With RPBE, we obtain for an isolated N adatom on Al(111) (remark: not checked against measurements) an E_ads (vs. isolated atom, negative = bound) of -6.065 eV. With rev-vdW-DF2, we obtain for an individual Cu atom on an uncovered TiN(100) substrate (remark: the same calculation in r2SCAN+rVV10 missed its lab check on metal adatoms; the program warned about an electronic state) an E_ads (vs. isolated atom, negative = bound) of -1.740 eV. Calculations on a single Ru adatom on Pd(100) with RPBE (remark: the same calculation in r2SCAN+rVV10 missed its lab check on metal adatoms; the slab's magnetism may be an artefact) yield an E_ads (vs. isolated atom, negative = bound) of -4.157 eV. With r2SCAN+rVV10, we obtain for one Co adatom on Co(0001) with substitutional Ta at x = 0.25 in the first atomic layer (remark: this method missed its lab check on metal adatoms; the added element's arrangement is assumed) an E_ads (vs. isolated atom, negative = bound) of -4.487 eV. With PBEsol, we obtain for a single Ru adatom on Mg-substituted Cu(111) (Mg in 1/4 of the top layer) (remark: the same calculation in r2SCAN+rVV10 missed its lab check on metal adatoms; functionals disagree on its spin; the added element's arrangement is assumed) an E_ads (vs. isolated atom, negative = bound) of -4.876 eV. With r2SCAN+rVV10, we obtain for one adsorbed Ru atom on a (0001)-oriented Ti substrate compressed by 3% along both in-plane directions (remark: this method missed its lab check on metal adatoms; the clean slab's structure differs between functionals) an E_ads (vs. isolated atom, negative = bound) of -6.661 eV. With r2SCAN+rVV10, we obtain for an individual Pt atom on an uncovered AlN(101̄0) substrate (remark: this method missed its lab check on metal adatoms) an E_ads (vs. isolated atom, negative = bound) of -4.234 eV. Calculations on an isolated Mo adatom on 2 ML of pseudomorphic Ru on Ir(111) with PBEsol (remark: the same calculation in r2SCAN+rVV10 missed its lab check on metal adatoms; the added element's arrangement is assumed) yield an E_ads (vs. isolated atom, negative = bound) of -6.136 eV. Calculations on a single Mo adatom on Si-substituted W(110) (Si in 1/4 of the top layer) with RPBE (remark: the same calculation in r2SCAN+rVV10 missed its lab check on metal adatoms; the added element's arrangement is assumed) yield an E_ads (vs. isolated atom, negative = bound) of -4.706 eV. Calculations on a single Ru adatom on diamond(111), with one H on each top C atom with PBEsol (remark: the same calculation in r2SCAN+rVV10 missed its lab check on metal adatoms; it has partly or wholly broken a bond of the surface) yield an E_ads (vs. isolated atom, negative = bound) of -1.582 eV. With r2SCAN+rVV10, we obtain for an individual Rh atom on an uncovered TaC(100) substrate (remark: this method missed its lab check on metal adatoms) an E_ads (vs. isolated atom, negative = bound) of -4.727 eV. Calculations on a single adsorbed rhodium atom on bare (0001)-oriented theta-TaN terminated by its tantalum plane with RPBE (remark: the same calculation in r2SCAN+rVV10 missed its lab check on metal adatoms) yield an E_ads (vs. isolated atom, negative = bound) of -6.205 eV. Calculations on an isolated Cu adatom on Mo(110) with RPBE (remark: the same calculation in r2SCAN+rVV10 missed its lab check on metal adatoms) yield an E_ads (vs. isolated atom, negative = bound) of -2.930 eV. With RPBE, we obtain for one Mo adatom on 0.25 ML C/Rh(111) (remark: the same calculation in r2SCAN+rVV10 missed its lab check on metal adatoms; the added element's arrangement is assumed) an E_ads (vs. isolated atom, negative = bound) of -6.043 eV. With RPBE, we obtain for a single W adatom on a 1-ML pseudomorphic Mo overlayer on Ru(0001) (remark: the same calculation in r2SCAN+rVV10 missed its lab check on metal adatoms; the added element's arrangement is assumed) an E_ads (vs. isolated atom, negative = bound) of -6.153 eV. Calculations on a single copper adatom on the hydrogen-terminated (111) surface of silicon (one hydrogen atom per top-layer atom) with r2SCAN+rVV10 (remark: this method missed its lab check on metal adatoms; the adatom is metastable, as it's lower once it enters or rearranges the surface) yield an E_ads (vs. isolated atom, negative = bound) of -1.506 eV.